Crystal & Symmetry & System & Theory & Remark & Formation energy per atom [eV/atom] \\
\hline
SrCaHf2O6 & Amm2 & - & DFT (PBE) & - & -3.3 \\
Pb2ZrNbO6 & P4/mmm & - & DFT (PBE) & doubtful: it includes the strain energy of another functional's geometry & -2.2 \\
SbBN$_{2}$ & P3m1 & - & optB88-vdW & doubtful: it includes the strain energy of another functional's geometry & 0.4 \\
Ta$_{2}$Hf$_{3}$ & P3m1 & - & r2SCAN meta-GGA & doubtful: it includes the strain energy of another functional's geometry & 0.2 \\
Sn$_{2}$ZnNa$_{6}$ & C2/m & - & revTPSS & doubtful: it includes the strain energy of another functional's geometry & -0.2 \\
NbTiN$_{2}$ & Pmm2 & - & rev-vdW-DF2 & - & -1.5 \\
AlCuY & P$\bar{6}$2m & - & DFT (PBEsol) & - & -0.5 \\
In$_{3}$P$_{2}$As & Imm2 & - & r2SCAN meta-GGA & doubtful: it includes the strain energy of another functional's geometry & -0.4 \\
Si$_{2}$CGe & P6$_{3}$mc & - & PET-OMat-S (machine-learned potential) & - & 0.3 \\
SbVSe4 & - & sheet & DFT-LDA & doubtful & -0.3 \\
wurtzite SiGe & P63mc & - & PBE+D2 & doubtful: it includes the strain energy of another functional's geometry & 0.0 \\
VTi$_{3}$Ge$_{4}$Si$_{4}$ & Imm2 & - & DFT (PBE) & - & -0.3 \\